Simulation summary

InHF₂ (space group #123), +1.5% biaxial strain in the (001) plane by DFT (PBE) (remark: without LO-TO splitting) -> top zone-centre optical mode 1740 cm-1
NbZrCN (space group P4/mmm), at 8 GPa by DFT (PBEsol) -> N(E_F) 0.339 states/eV per atom, Fermi velocity averaged over the Fermi surface 8.112 10⁵ m/s
HfSiC₂ (space group #160) by PET-OMAD-S+D3(BJ) (machine-learned potential) -> atomic volume 13 Å³ per atom
Zr₂Se₃S, 2D sheet, +3% biaxial strain in its plane by MS2 -> electron effective mass m* 0.52 mₑ